C2H4 adsorbed on OH-terminated amorphous SiO2 (4.1 OH nm⁻²) (coverage 0.69 per nm², reacted: 1 of its C on 1 Si, 1 of its C on 1 O, inserted into a surface bond, and in the surface 1 Si-O bond opened) was studied in ωB97M-V//r²SCAN+rVV10 (remark: the same calculation in r2SCAN+rVV10 missed its lab check; one small patch, and a learned potential made the glass; the surface is metastable, as it has a lower form; other products may be lower), where its reactive adsorption energy from the gas (negative if exothermic) equals -0.47 eV.
Within rev-vdW-DF2//r²SCAN+rVV10, HF on non-crystalline HfO2 with 6.7 F per nm² (coverage 0.84 per nm², reacted: split into F (on Hf) and H (on O), 1 F-H bond opened) (remark: not checked against measurements; one small patch, and a learned potential made the glass; the surface is metastable, as it has a lower form; other products may be lower) is found to have a reactive adsorption energy from the gas (negative if exothermic) of -1.28 eV.